Computed values

Formula  Symmetry  Case  Method  Total spin magnetic moment of the cell [μB]  Highest spin magnetic moment among all atomic sites [μB]
ScAu₃O₆  P-1  point defect P_O (site 2 of 3), 5.56% P  r²SCAN+rVV10  1  0.353